First-principles data

HSE06 run on monoclinic ZrO2 (P21/c), Cl on O's site next to Ge on Zr's site, charge 0, spin 1/2, on the O site with 3 Zr at a mean 2.09 Å, about C1 symmetry, nucleus: Ge with 4 O at 1.82 to 2.16 Å and 1 Cl at 2.43 Å, part of the defect and with the most spin (remark: this charge is never the stable one; the isotropic part lacks core polarization) finished: principal HFCC A(⁷³Ge), smallest in magnitude = -1119 MHz, intermediate-magnitude principal value of the ⁷³Ge hyperfine tensor = -1119 MHz, principal ⁷³Ge HFCC of greatest magnitude = -1154 MHz
HSE06 run on argutite (germanium(IV) oxide), N replacing O next to N replacing O (N_O–N_O), charge +1, spin 1/2, about C1 symmetry, nucleus: Ge with 5 O at 1.84 to 1.93 Å and 1 N at 1.93 Å, 1.93 Å from the atom with the most spin (remark: this charge is never the stable one; the isotropic part lacks core polarization) finished: principal HFCC A(⁷³Ge), smallest in magnitude = 15.0 MHz, intermediate-magnitude principal value of the ⁷³Ge hyperfine tensor = 15.0 MHz, principal ⁷³Ge HFCC of greatest magnitude = 16.2 MHz
HSE06 run on diamond-cubic germanium (Fd-3m, no. 227), substitutional Cr dopant (Cr_Ge), at the measured lattice, charge 0, spin 1, about Td symmetry, nucleus: Ge with 3 Ge at 2.45 Å and 1 Cr at 2.48 Å, 2.48 Å from the atom with the most spin, mean of 4 alike (remark: may be spin-contaminated; the isotropic part lacks core polarization) finished: principal HFCC A(⁷³Ge), smallest in magnitude = 35.4 MHz, intermediate-magnitude principal value of the ⁷³Ge hyperfine tensor = 35.4 MHz, principal ⁷³Ge HFCC of greatest magnitude = 50.8 MHz